Ag2Au7 (P-31m), Zn replacing Au (next to 6 Ag and 6 Au), 1 of 21 replaced
functional: r2SCAN+SOC
remark: doubtful
density of states within about 0.4 eV of the Fermi level: 0.289 states/eV per atom

Al4CrHf (Pmma), neutral N interstitial defect, supercell size: 24 atoms
functional: HSE
density of states within about 0.4 eV of the Fermi level: 0.310 states/eV per atom
spin polarisation near the Fermi level: -30.70 %
net spin moment of the cell: 7.45 μB
largest spin moment on one atom: 2.497 μB

WMoHf2S4Te4 (Cm)
functional: LDA
density of states within about 0.4 eV of the Fermi level: 0.436 states/eV per atom

Ca2Pt4ZnSn3 (P-4m2), neutral Sn vacancy (4-fold site), 30-atom cell
functional: optB88-vdW
density of states within about 0.4 eV of the Fermi level: 0.504 states/eV per atom

Pt3Rh2 (I4/mmm), neutral vacancy on the Rh sublattice, supercell size: 45 atoms
functional: HSE
density of states within about 0.4 eV of the Fermi level: 1.093 states/eV per atom

AuScBa (P4/nmm), Lu replacing Sc, 1 of 8 replaced
functional: HSE
density of states within about 0.4 eV of the Fermi level: 1.096 states/eV per atom

Ag3Pt5 (Cmmm), neutral vacancy on the Pt sublattice (site 3 of 3), supercell size: 32 atoms
functional: r2SCAN+SOC
density of states within about 0.4 eV of the Fermi level: 0.800 states/eV per atom

Ga3Al3Mn2 (C222)
functional: optB86b-vdW
density of states within about 0.4 eV of the Fermi level: 0.428 states/eV per atom
spin polarisation near the Fermi level: 32.43 %
largest spin moment on one atom: 2.120 μB

RhAgCo6Ir4 (Fmm2)
functional: GAM
density of states within about 0.4 eV of the Fermi level: 1.235 states/eV per atom
spin polarisation near the Fermi level: -40.81 %
largest spin moment on one atom: 1.955 μB

L12 FeNi3 (Pm-3m), Hf replacing Ni, 1 of 24 replaced
functional: MS1
density of states within about 0.4 eV of the Fermi level: 0.648 states/eV per atom
spin polarisation near the Fermi level: -58.55 %
largest spin moment on one atom: 3.083 μB

GaAlMg5Ca (C2/c)
functional: r²SCAN
density of states within about 0.4 eV of the Fermi level: 0.355 states/eV per atom

GaAl3La3 (Imm2)
functional: r²SCAN
density of states within about 0.4 eV of the Fermi level: 0.819 states/eV per atom
shear modulus (Hill average): 29.76 GPa
Young's modulus (Hill average): 74.79 GPa
energy of mixing from La3Ga4 and La3Al4 in the Immm structure: -2.950 meV/atom
Poisson's ratio (Hill average): 0.257
longitudinal speed of sound in a polycrystal: 4.326 km/s

AlIn5N4As2 (P3m1), Sn replacing In (site 1 of 5), 1 of 15 replaced
functional: r²SCAN
density of states within about 0.4 eV of the Fermi level: 0.138 states/eV per atom

V7ZrC4S4 (Cmc21), distant pair
functional: r2SCAN+D3(BJ)-ATM
density of states within about 0.4 eV of the Fermi level: 0.648 states/eV per atom
interaction energy of the pair (negative for attraction): -0.042 eV

V3Te2 (I4/mmm)
functional: HSEsol
density of states within about 0.4 eV of the Fermi level: 0.517 states/eV per atom

ScHf5N5 (P-1), C substituting for N (site 2 of 3), 1 in 15
functional: GGA-PBEsol
density of states within about 0.4 eV of the Fermi level: 0.309 states/eV per atom

Al3Ti (R-3m), neutral vacancy on the Al sublattice (next to 9 Al and 3 Ti), supercell size: 36 atoms
functional: GGA-PBEsol
density of states within about 0.4 eV of the Fermi level: 0.623 states/eV per atom

ScGe (Pnma), Pb replacing Ge, 12.5% Pb doping
functional: HSE
density of states within about 0.4 eV of the Fermi level: 0.379 states/eV per atom

Zr5Te6 (P-3m1), W replacing Zr (site 2 of 4), 1 of 15 replaced
functional: HSE
density of states within about 0.4 eV of the Fermi level: 0.448 states/eV per atom

Pt2BaAs2 (I4/mmm), neutral vacancy on the As sublattice (4-fold site), supercell size: 30 atoms
functional: HSE
density of states within about 0.4 eV of the Fermi level: 0.285 states/eV per atom

Mo3S3Br (R-3)
functional: GGA-PBEsol
density of states within about 0.4 eV of the Fermi level: 0.471 states/eV per atom

YZr3Al8 (R3m), Nb substituting for Zr (next to 12 Al and 4 Zr), 1 in 12
functional: vdW-DF3-opt2
density of states within about 0.4 eV of the Fermi level: 0.415 states/eV per atom

Zr2Ir3In2 (R-3m), Pt substituting for Ir (11-fold site), 8.33% Pt
functional: r2SCAN+SOC
density of states within about 0.4 eV of the Fermi level: 0.313 states/eV per atom

Hf3CSb (Cmcm), O replacing C, 1 of 6 replaced
functional: r2SCAN+D3(BJ)-ATM
density of states within about 0.4 eV of the Fermi level: 0.366 states/eV per atom